First-principles data

tetragonal Au2Be in I4/mmm, DFT-r2SCAN optimised crystal structure by PBEsol + Boltzmann transport with a constant mean free path (remark: not checked against measurements) → Δρ⊥/ρ0 (orbital, averaged over three axes, Bλ = 100 T·nm) 1.3 %, Δρ⊥/ρ0 (orbital, averaged over three axes, Bλ = 1000 T·nm) 28 %, longitudinal orbital magnetoresistance Δρ/ρ at Bℓ = 100 T nm, averaged over three axes 0.46 %, longitudinal orbital magnetoresistance Δρ/ρ at Bℓ = 1000 T nm, averaged over three axes 8.0 %
CrB-type NiB, r2SCAN-relaxed structure, a < c < b by PBEsol + Boltzmann transport with a constant mean free path (remark: not checked against measurements) → Δρ⊥/ρ0 (orbital, averaged over three axes, Bλ = 100 T·nm) 0.77 %, Δρ⊥/ρ0 (orbital, averaged over three axes, Bλ = 1000 T·nm) 20 %, longitudinal orbital magnetoresistance Δρ/ρ at Bℓ = 100 T nm, averaged over three axes 0.69 %, longitudinal orbital magnetoresistance Δρ/ρ at Bℓ = 1000 T nm, averaged over three axes 13 %
L10 CuAu in P4/mmm, r2SCAN structure by HSE06 + Boltzmann transport with a constant mean free path (remark: not checked against measurements; the lattice has imaginary phonons at 295 K in one or more functionals) → Δρ⊥/ρ0 (orbital, averaged over three axes, Bλ = 100 T·nm) 0.88 %, Δρ⊥/ρ0 (orbital, averaged over three axes, Bλ = 1000 T·nm) 21 %, longitudinal orbital magnetoresistance Δρ/ρ at Bℓ = 100 T nm, averaged over three axes 0.11 %, longitudinal orbital magnetoresistance Δρ/ρ at Bℓ = 1000 T nm, averaged over three axes 1.8 %
tetragonal YPt2Si2 in I4/mmm, DFT-r2SCAN optimised crystal structure by PBEsol + Boltzmann transport with a constant mean free path (remark: not checked against measurements) → Δρ⊥/ρ0 (orbital, averaged over three axes, Bλ = 100 T·nm) 0.84 %, Δρ⊥/ρ0 (orbital, averaged over three axes, Bλ = 1000 T·nm) 31 %, longitudinal orbital magnetoresistance Δρ/ρ at Bℓ = 100 T nm, averaged over three axes 0.30 %, longitudinal orbital magnetoresistance Δρ/ρ at Bℓ = 1000 T nm, averaged over three axes 10 %